At the transition-state theory on HSE06-D3(BJ)//r2SCAN+rVV10 level, the reaction C4H10O3P* + H2O → BuPO3H2 + OH* at a full inhibitor layer of butylphosphonic acid (bound by BuPO3H2 + OH* → PC4H10O3* + H2O; 0.7 per nm²) on methyl-functionalized amorphous SiO2 (model of SiOCH) with 2.8 Si-CH3/nm² and 1.4 OH/nm² (1.45 nm² cell, gas at 10 Pa) (remark: r2SCAN+rVV10 missed its lab check on layers' densities and losses; one patch of a glass that a learned potential made; the adsorbed product is no minimum; the products lie above the transition state; the saddle covers only an earlier part of the step; the slab may have a lower form) shows a log₁₀ of the net reaction rate per surface site (s⁻¹) at 150 °C, side reactions ignored of -2.2, a log₁₀ of the net reaction rate per surface site (s⁻¹) at 250 °C, side reactions ignored of -1.7, a log₁₀ of the net reaction rate per surface site (s⁻¹) at 350 °C, side reactions ignored of -1.3 and a log₁₀ of the net reaction rate per surface site (s⁻¹) at 450 °C, side reactions ignored of -1.0.
At the r2SCAN+rVV10 level, the reaction Ru(EtCp)* + H2 → RuH(EtCp)* + H* (with that H on an atom that held the fragment) on OH-terminated a-Al2O3 (7.2 groups/nm²) following O–H* + Ru(C5H4C2H5)2(g) → O–Ru(C5H4C2H5)* + C5H5C2H5(g) (1.11 nm² cell) (remark: not checked against measurements; one patch of a glass that a learned potential made; the adsorbed molecule has a nearly broken bond; the slab has a lower form) shows an activation barrier from the adsorbed state of 0.82 eV.
According to LAK on r2SCAN geometries, a Ga atom (neighbours O at 1.87, 1.93, 1.96, 1.96 and 2.19 Å; nearest metal Ga at 2.96 Å; 4.47 Å from the defect) at an O vacancy holding two H (charge +1; as one H on metal and a hydroxyl; the missing O was bonded to 3 Ga; nearest metals Ga at 1.9 Å, Ga at 1.9 Å, Ga at 2.5 Å, Ga at 3.3 Å and Ga at 3.5 Å) in non-crystalline Ga2O3 (remark: a learned potential made the glass; this form is never the stable one in HSE06) has a s-like net spin within the atom's PAW radius of 0.004 electrons, an atomic p spin population (PAW sphere) of 0.001 electrons and a l = 2 spin population in the atom's PAW augmentation sphere of 0.001 electrons.
At the DFT (r2SCAN) level, an O atom (bonded to 2 In and 1 Ga at 1.86 to 2.20 Å) in non-crystalline InGaZnO4 (defect-free, quenched sample 8) (remark: such values missed their lab check; a learned potential made the glass) shows a ¹⁷O quadrupole coupling C_Q (eQV_zz/h) of 4.78 MHz and an asymmetry parameter of the nuclear quadrupole interaction of 0.30.